Computed values

(100) TiIrAl2 surface (space group I-4m2, No. 119), film thickness 7.8 Å
functional: hybrid DFT (HSE06)
density of states within about 0.2 eV of the Fermi energy: 0.312 states/eV per atom

(100) AuCu2In4 surface (space group C2/m, No. 12), film thickness 3.6 Å
functional: hybrid DFT (HSE06)
density of states within about 0.2 eV of the Fermi energy: 0.442 states/eV per atom

(001) Sc3Te4 surface (space group C2/m, No. 12), film thickness 12.6 Å
functional: hybrid DFT (HSE06)
density of states within about 0.2 eV of the Fermi energy: 0.420 states/eV per atom

YSc2S3 (space group P-3m1, No. 164)
functional: DFT (PBEsol)
density of states within about 0.2 eV of the Fermi energy: 0.464 states/eV per atom

(110) Mg3Zn2In surface (space group P4/mmm, No. 123), film thickness 9.2 Å
functional: hybrid DFT (HSE06)
remark: doubtful
density of states within about 0.2 eV of the Fermi energy: 0.412 states/eV per atom

Sc4Co2Au, (0001) film, about 14 Å thick (on the ordered crystal's own axes), with Ti for the outermost Sc
functional: DFT (PBEsol)
remark: doubtful
density of states within about 0.2 eV of the Fermi energy: 0.677 states/eV per atom
degree of spin polarisation around EF: -1.97 %
maximum site-projected spin moment: 0.616 μB

(11-20) TiAlN2 surface (space group R-3m, No. 166), film thickness 8.7 Å
functional: DFT (LDA)
density of states within about 0.2 eV of the Fermi energy: 0.465 states/eV per atom

Sc4AgZn (space group P4/mmm, No. 123)
functional: r2SCAN+SOC
density of states within about 0.2 eV of the Fermi energy: 1.476 states/eV per atom

NpAsTe (space group P4/nmm, No. 129)
functional: hybrid DFT (HSE06)
density of states within about 0.2 eV of the Fermi energy: 0.596 states/eV per atom
degree of spin polarisation around EF: 75.99 %
maximum site-projected spin moment: 3.308 μB

Ir2ZnAl (space group Fm-3m), (110) surface, 10.6 Å film
functional: optB88-vdW
remark: doubtful
density of states within about 0.2 eV of the Fermi energy: 0.490 states/eV per atom

(11-20) SrPtAs surface (space group P-6m2, No. 187), film thickness 8.5 Å
functional: HSEsol
density of states within about 0.2 eV of the Fermi energy: 0.560 states/eV per atom

Au2GaSb (space group I-42d), (110) surface, 11.2 Å film
functional: DFT (PBEsol)
density of states within about 0.2 eV of the Fermi energy: 0.401 states/eV per atom